H-capped 4H-SiC(112̄0), reaction Al(CH3)3(g) + H* → Al(CH3)2* + CH4(g) (exchange with a surface group; the two bonds swap partners) at a surface Si atom, 1.07 nm² cell
functional: r2SCAN+rVV10
saddle-point distance R(Al···Si) of the bond formed in the reaction: 2.77 Å
saddle-point distance R(C···H) of the bond formed in the reaction: 1.55 Å
saddle-point distance R(Al···C) of the bond broken in the reaction: 2.13 Å
saddle-point distance R(Si···H) of the bond broken in the reaction: 1.95 Å
TS imaginary frequency (lower bound): 1226 cm-1